RPBE ΔSCF on r²SCAN+rVV10 geometries predicts that a Cl atom (bonded to 3 Mo of the surface) of the adsorbed product of the step BCl3 → BCl2* + Cl* on adsorbate-free Mo (110) facet (coverage = 0.89/nm2) (remark: not checked against measurements; the product may have lower forms) has a Cl 2p3/2 binding energy shift relative to Cl bonded to B in gas-phase BCl3 (work function of the adsorbate-free surface added) of -2.90 eV.
RPBE ΔSCF on r²SCAN+rVV10 geometries predicts that a Cl atom (in Cl3Si; bonded to Si; one of 2 alike) of reacted SiCl4 (split into Cl3Si (on Al) and Cl (on Al)) on bare Al(111) (coverage 0.91 per nm²) (remark: not checked against measurements; other products may be lower) has a Cl 2p3/2 binding energy shift relative to Cl bonded to Si in gas-phase SiCl4 (work function of the adsorbate-free surface added) of -3.32 eV.
r²SCAN ΔSCF on r²SCAN+rVV10 geometries predicts that a Cl atom (in Cl3Hf; bonded to Hf; one of 3 alike) of the adsorbed product of the step Si-H* + HfCl4 → Si-HfCl3* + HCl on Si(110), with one H on each top Si atom (coverage 0.80 per nm²) (remark: not checked against measurements; the product may have lower forms) has a Cl 2p3/2 CLS vs. Hf-bonded Cl in gas-phase HfCl4 of -1.74 eV, a ΔBE_initial(Cl 2p3/2) vs. Cl bonded to Hf in HfCl4(g) of -0.20 eV and a Cl 2p3/2 final-state shift (screening part only) vs. Hf-bonded Cl in HfCl4(g) of -1.54 eV.
PBEsol ΔSCF on r²SCAN+rVV10 geometries gives a Cl atom (bonded to Mo; accepting an H bond from O) of intact adsorbed MoOCl4 on amorphous HfO2 surface with OH at an areal density of 6.7 nm⁻² (coverage = 0.84/nm2) (remark: not checked against measurements; one small patch, and a learned potential made the glass; at best metastable, as a reacted form is lower; a bond of the surface opens) a Cl 2p3/2 CLS vs. Mo-bonded Cl in gas-phase MoOCl4 of -3.11 eV.